First-principles data

AlTaO4 [Pbcn] by r²SCAN (remark: with a line 98% as strong at 155 cm⁻¹) => strongest Raman line between 120 and 400 cm⁻¹ 365 cm⁻¹
RuN3Cl2 [P-1] by r2SCAN+rVV10 (remark: with a line 80% as strong at 127 cm⁻¹) => strongest Raman line between 120 and 400 cm⁻¹ 122 cm⁻¹
NbAsO4 [Pna2_1], window: 120 400 by r²SCAN (remark: with a line 83% as strong at 244 cm⁻¹) => strongest Raman line between 120 and 400 cm⁻¹ 120 cm⁻¹
HfO2 (hafnium(IV) oxide) [Pbca], window: 120 400 by r²SCAN (remark: with a line 94% as strong at 365 cm⁻¹) => strongest Raman line between 120 and 400 cm⁻¹ 305 cm⁻¹
LiAuGe2Cl6 [R-3] by r²SCAN (remark: with a line 80% as strong at 126 cm⁻¹) => strongest Raman line between 120 and 400 cm⁻¹ 217 cm⁻¹
LiNbO3 (lithium metaniobate) [Pca2_1], window: 120 400 by r²SCAN (remark: with a line 73% as strong at 213 cm⁻¹) => strongest Raman line between 120 and 400 cm⁻¹ 205 cm⁻¹
rhombohedral sodium metaniobate [R3c] by r²SCAN (remark: with a line 93% as strong at 266 cm⁻¹) => strongest Raman line between 120 and 400 cm⁻¹ 234 cm⁻¹
Hg2SO4 (dimercury sulfate) [P2/c] by r2SCAN+rVV10 (remark: with a line 73% as strong at 189 cm⁻¹) => strongest Raman line between 120 and 400 cm⁻¹ 148 cm⁻¹